formula, space group, theory, calculated band gap [eV]
Hg2Cd2ZnTe5, I-4m2, G0W0 with spin-orbit coupling, 0.65